{"formula": "ordered MgS0.4Te0.6", "sg": "I-4m2", "case": "+3.6% [110]/[001] shear strain", "xc": "r2SCAN", "static dielectric constant": 7.3}
{"formula": "ordered Sc0.375In0.375Al0.125Ga0.125N", "sg": "P2/m", "xc": "r2SCAN", "static dielectric constant": 61.1}